Computed values

CaCo₄P₂ [P4₂/mnm]
functional: DFT-r2SCAN
nearest neighbours (Co–P): 2.29 Å
nearest neighbours (Ca–P): 2.75 Å

TiNi2Ru [P4/mmm]
functional: DFT-r2SCAN
nearest neighbours (Ni–Ni): 2.56 Å
nearest neighbours (Ti–Ru): 2.56 Å